Simulation summary

Calculations on a free-standing (010)-oriented film of polar orthorhombic HfO2 (Pmn21, 6 cation layers thick) (bare slab, Miller indices for a 3.4 × 5.1 × 3.8 Å cell) with LDA on r2SCAN+rVV10 geometries (remark: not checked against measurements) yield a surface energy (mean of both faces) of 1.28 J/m², an energy relative to the bulk monoclinic (P21/c) phase of 444.7 meV per cation, an energy of the crystal that it was cut from relative to the bulk monoclinic (P21/c) phase of 101.0 meV per cation and a magnitude of the difference between its faces' vacuum levels of 0.00 eV.

With one-shot HSE06 on r2SCAN+rVV10 orbitals and geometries, we obtain for a Pbcn Hf0.5Zr0.5O2 (100) slab in vacuum (6 cation layers) (indices based on a 4.9 × 5.7 × 5.2 Å unit cell, layered Hf/Zr ordering, bare surfaces) (remark: not checked against measurements) a surface energy (mean of both faces) of 1.89 J/m², an energy relative to the bulk monoclinic (P21/c) phase of 664.2 meV per cation and an energy of the crystal that it was cut from relative to the bulk monoclinic (P21/c) phase of 82.2 meV per cation.

Calculations on free-standing TiO2 in the rutile structure (P42/mnm, (101) slab, thickness = 6 cation layers) (2 by 1 cell, each surface having taken up 1 H2O for every 50 Å²) with one-shot HSE06 on r2SCAN+rVV10 orbitals and geometries (remark: the same calculation in r2SCAN+rVV10 missed its lab check) yield a surface energy (mean of both faces, relative to the crystal and free H2O at 0 K) of 0.69 J/m² and an energy change from the bare film (per H2O taken up, negative if favorable) of -1.299 eV.

Calculations on an isolated slab with 5 metal-atom layers built from bulk P42/nmc ZrO2 in the (101) orientation (indexed with a = 3.6 Å, b = 3.6 Å, c = 5.2 Å, coverage of 2 H2O per 45 Å² on each surface) with one-shot HSE06 on r2SCAN+rVV10 orbitals and geometries (remark: the same calculation in r2SCAN+rVV10 missed its lab check) yield a surface energy (mean of both faces, relative to the crystal and free H2O at 0 K) of 0.30 J/m² and an energy change from the bare film (per H2O taken up, negative if favorable) of -1.222 eV.